{"compound": "vapor-phase ligand metathesis of HfF4 with SiH2I2 giving HfF3I and SiH2FI", "method": "CCSD(T)//ωB97X-D3(BJ)", "remark": "not checked against measurements", "enthalpy of reaction at 298 K [kJ mol⁻¹]": -18.6}
{"compound": "gas-phase silylation reaction Pt(acac)2 + SiHCl3 ⟶ Pt(SiCl3)(acac) + H(acac)", "system": "Hacac: acetylacetone (enol), acac: acetylacetonate", "method": "PW6B95-D3(BJ)//ωB97X-D3(BJ)", "remark": "not checked against measurements; an atom bridges the metal and another atom in the product", "enthalpy of reaction at 298 K [kJ mol⁻¹]": 35.7}
{"compound": "gas-phase reaction Hf(N(CH3)2)3Cp + Si(NH2)4 → Hf(N(CH3)2)2(NH2)Cp + Si(NH2)3(N(CH3)2)", "system": "second reactant: a molecular model of an amino group; surface modeled: silicon nitride", "method": "PW6B95-D3(BJ)//ωB97X-D3(BJ)", "remark": "not checked against measurements", "enthalpy of reaction at 298 K [kJ mol⁻¹]": 3.8}
{"compound": "gas-phase silylation reaction Co(acac)2 + SiHCl3 ⟶ Co(SiCl3)(acac) + H(acac)", "system": "Hacac: acetylacetone (enol), acac: acetylacetonate", "method": "PBE0-D3(BJ)//ωB97X-D3(BJ)", "remark": "not checked against measurements", "enthalpy of reaction at 298 K [kJ mol⁻¹]": 137.4}
{"compound": "gas-phase conversion of ZrF4 to Zr(SiHCl2)F3 via silylation by SiH2Cl2 with release of HF", "method": "PW6B95-D3(BJ)//ωB97X-D3(BJ)", "remark": "not checked against measurements; an atom bridges the metal and another atom in the product", "enthalpy of reaction at 298 K [kJ mol⁻¹]": 210.1}
{"compound": "gas-phase reaction HfF4 + CH3CH2OH → Hf(CH3CH2O)F3 + HF", "method": "ωB97M-V//ωB97X-D3(BJ)", "remark": "this method missed its lab check on transition metals' reaction enthalpies", "enthalpy of reaction at 298 K [kJ mol⁻¹]": 28.5, "ΔG_r at 1 bar and 100 °C [kJ mol⁻¹]": 28.3, "ΔG_r at 1 bar and 200 °C [kJ mol⁻¹]": 29.1, "ΔG_r at 1 bar and 300 °C [kJ mol⁻¹]": 29.9, "ΔG_r at 1 bar and 400 °C [kJ mol⁻¹]": 30.7}
{"compound": "the gas-phase insertion NbH3Cp2 + SiCl2 → NbH2(SiHCl2)Cp2", "method": "PBE0-D3(BJ)//ωB97X-D3(BJ)", "remark": "the same calculation in ωB97M-V missed its lab check on transition metals' reaction enthalpies", "enthalpy of reaction at 298 K [kJ mol⁻¹]": -240.6}
{"compound": "gas-phase oxidative addition Rh(EtCp) + SiHCl3 → RhH(SiCl3)(EtCp)", "method": "PW6B95-D3(BJ)//ωB97X-D3(BJ)", "remark": "the same calculation in ωB97M-V missed its lab check on transition metals' reaction enthalpies; an atom bridges the metal and another atom in the product", "enthalpy of reaction at 298 K [kJ mol⁻¹]": -218.8}
{"compound": "gas-phase reaction MoI4 + N2H4 → Mo(NH2NH)I3 + HI", "method": "r²SCAN-D4//ωB97X-D3(BJ)", "remark": "the same calculation in ωB97M-V missed its lab check on transition metals' reaction enthalpies", "enthalpy of reaction at 298 K [kJ mol⁻¹]": 3.1}
{"compound": "gas-phase protolysis Pt(CH3)3Cp + CH3C(O)OH → Pt(CH3C(O)O)(CH3)2Cp + CH4", "method": "PW6B95-D3(BJ)//ωB97X-D3(BJ)", "remark": "the same calculation in ωB97M-V missed its lab check on transition metals' reaction enthalpies", "enthalpy of reaction at 298 K [kJ mol⁻¹]": -22.4}
{"compound": "gas-phase oxidative-addition reaction [Ir(acac)(CO)2] + NH3 → [IrH(acac)(NH2)(CO)2]", "system": "acac: acetylacetonate", "method": "r²SCAN-D4//ωB97X-D3(BJ)", "remark": "the same calculation in ωB97M-V missed its lab check on transition metals' reaction enthalpies", "enthalpy of reaction at 298 K [kJ mol⁻¹]": 44.6}
{"compound": "vapor-phase conversion of HfI4 to Hf(CH3CH(CH3)O)I3 by protonolysis with CH3CH(CH3)OH (byproduct HI)", "method": "ωB97M-V//ωB97X-D3(BJ)", "remark": "this method missed its lab check on transition metals' reaction enthalpies", "enthalpy of reaction at 298 K [kJ mol⁻¹]": -37.5, "ΔG_r at 1 bar and 100 °C [kJ mol⁻¹]": -36.8, "ΔG_r at 1 bar and 200 °C [kJ mol⁻¹]": -36.1, "ΔG_r at 1 bar and 300 °C [kJ mol⁻¹]": -35.6, "ΔG_r at 1 bar and 400 °C [kJ mol⁻¹]": -35.0}
{"compound": "gas-phase reaction SiCl3NH2 + NH3 → SiCl2(NH2)2 + HCl", "method": "r²SCAN-D4//ωB97X-D3(BJ)", "enthalpy of reaction at 298 K [kJ mol⁻¹]": 15.9}
{"compound": "gas-phase reaction RhO2 → RhO + O", "method": "CCSD(T)//PBE0-D3(BJ)", "remark": "not checked against measurements; a large T1 diagnostic; the program warned about an electronic state", "reaction enthalpy at 298 K [kJ mol⁻¹]": 447.3}
{"compound": "gas-phase addition Nb((CH3)3CN)(N(CH3)2)3 + BH3 → NbH(BH2NC(CH3)3)(N(CH3)2)3", "method": "r²SCAN-D4//ωB97X-D3(BJ)", "remark": "not checked against measurements; a species has a lower, rearranged form", "enthalpy of reaction at 298 K [kJ mol⁻¹]": -122.5}
{"compound": "the gas-phase ligand exchange HfHF3 + AlH3 → HfH2F2 + AlH2F", "method": "PBE0-D3(BJ)//ωB97X-D3(BJ)", "remark": "not checked against measurements", "enthalpy of reaction at 298 K [kJ mol⁻¹]": 45.2}
{"compound": "gas-phase oxidative addition TaHCp2 + CH4 → TaH2(CH3)Cp2", "method": "r²SCAN-D4//ωB97X-D3(BJ)", "remark": "the same calculation in ωB97M-V missed its lab check on transition metals' reaction enthalpies; strong spin-orbit coupling is left out", "enthalpy of reaction at 298 K [kJ mol⁻¹]": -33.6}
{"compound": "gas-phase protolysis Hf(N(CH3)2)4 + (CH3)2NNH2 → Hf(CH3N(CH3)NH)(N(CH3)2)3 + HN(CH3)2", "method": "r²SCAN-D4//ωB97X-D3(BJ)", "remark": "the same calculation in ωB97M-V missed its lab check on transition metals' reaction enthalpies", "enthalpy of reaction at 298 K [kJ mol⁻¹]": -35.2}
{"compound": "gas-phase addition pathway from MoO2Cl2 + GeH4 to Mo(GeH3O)(OH)Cl2", "method": "CCSD(T)//ωB97X-D3(BJ)", "remark": "not checked against measurements", "enthalpy of reaction at 298 K [kJ mol⁻¹]": 15.1}
{"compound": "gas-phase reaction Ti(OH)3F + H2O → Ti(OH)4 + HF", "method": "PW6B95-D3(BJ)//ωB97X-D3(BJ)", "remark": "the same calculation in ωB97M-V missed its lab check on transition metals' reaction enthalpies", "enthalpy of reaction at 298 K [kJ mol⁻¹]": 52.7}
{"compound": "gas-phase reaction Ta(CH3)3Cl2 + CH3OH → Ta(CH3O)(CH3)3Cl + HCl", "method": "PBE0-D3(BJ)//ωB97X-D3(BJ)", "remark": "the same calculation in ωB97M-V missed its lab check on transition metals' reaction enthalpies", "enthalpy of reaction at 298 K [kJ mol⁻¹]": -11.3}
{"compound": "gas-phase abstraction Rh(acac)3 + CH3 → Rh(CH3C(O)CHC(CH2)O)(acac)2 + CH4", "system": "acac: acetylacetonate", "method": "PBE0-D3(BJ)//ωB97X-D3(BJ)", "remark": "the same calculation in ωB97M-V missed its lab check on transition metals' reaction enthalpies", "enthalpy of reaction at 298 K [kJ mol⁻¹]": -45.6}
{"compound": "the gas-phase protolysis Zr(CH3O)Cl3 + CH3OH → Zr(CH3O)2Cl2 + HCl", "method": "CCSD(T)//ωB97X-D3(BJ)", "remark": "the same calculation in ωB97M-V missed its lab check on transition metals' reaction enthalpies", "enthalpy of reaction at 298 K [kJ mol⁻¹]": 5.4}
{"compound": "vapor-phase ligand metathesis of SiHCl3 with GeH4 giving SiH2Cl2 and GeH3Cl", "method": "CCSD(T)//ωB97X-D3(BJ)", "remark": "not checked against measurements", "enthalpy of reaction at 298 K [kJ mol⁻¹]": 29.1}
{"compound": "gas-phase ligand exchange PtH2(CH3)Cp + BH3 → PtH3Cp + BH2CH3", "method": "PBE0-D3(BJ)//ωB97X-D3(BJ)", "remark": "not checked against measurements", "enthalpy of reaction at 298 K [kJ mol⁻¹]": -85.9}
{"compound": "the gas-phase ligand exchange SiH(N(CH3)2)3 + Zn(C2H5)2 → Si(CH2CH3)(N(CH3)2)3 + ZnH(C2H5)", "method": "PBE0-D3(BJ)//ωB97X-D3(BJ)", "remark": "not checked against measurements", "enthalpy of reaction at 298 K [kJ mol⁻¹]": -26.7}
{"compound": "the gas-phase abstraction MoF6 + GeH3 → MoF5 + GeH3F", "method": "r²SCAN-D4//ωB97X-D3(BJ)", "remark": "the same calculation in ωB97M-V missed its lab check on transition metals' reaction enthalpies", "enthalpy of reaction at 298 K [kJ mol⁻¹]": -107.6}
{"compound": "gas-phase ligand exchange Pt(MeCp)(CH3)3 + SiH(CH3)3 → PtH(MeCp)(CH3)2 + Si(CH3)4", "method": "PBE0-D3(BJ)//ωB97X-D3(BJ)", "remark": "not checked against measurements", "enthalpy of reaction at 298 K [kJ mol⁻¹]": -61.3}
{"compound": "gas-phase ligand exchange Ir(acac)(cod) + Al(CH3)2Cl → Ir(cod)Cl + Al(acac)(CH3)2", "system": "acac: acetylacetonate, cod: 1,5-cyclooctadiene", "method": "r²SCAN-D4//ωB97X-D3(BJ)", "remark": "not checked against measurements", "enthalpy of reaction at 298 K [kJ mol⁻¹]": -27.1}
{"compound": "In(CH2)(CH3)2 + HBr abstraction channel of the gas-phase Br + In(CH3)3 reaction", "method": "PBE0-D3(BJ)//ωB97X-D3(BJ)", "enthalpy of reaction at 298 K [kJ mol⁻¹]": 49.6}
{"compound": "the gas-phase abstraction Cu(dmap)2 + H → Cu(CH3N(CH3)CH2CH(CH2)O)(dmap) + H2", "system": "dmap: 1-dimethylamino-2-propoxide", "method": "ωB97M-V//ωB97X-D3(BJ)", "remark": "this method missed its lab check on transition metals' reaction enthalpies; a species has a lower, rearranged form", "enthalpy of reaction at 298 K [kJ mol⁻¹]": -11.4, "ΔG_r at 1 bar and 100 °C [kJ mol⁻¹]": -15.8, "ΔG_r at 1 bar and 200 °C [kJ mol⁻¹]": -16.6, "ΔG_r at 1 bar and 300 °C [kJ mol⁻¹]": -17.3, "ΔG_r at 1 bar and 400 °C [kJ mol⁻¹]": -18.0}
{"compound": "vapor-phase conversion of WCl6 to W((CH3)3CNH)Cl5 by protonolysis with (CH3)3CNH2 (byproduct HCl)", "method": "r²SCAN-D4//ωB97X-D3(BJ)", "remark": "the same calculation in ωB97M-V missed its lab check on transition metals' reaction enthalpies", "enthalpy of reaction at 298 K [kJ mol⁻¹]": -0.2}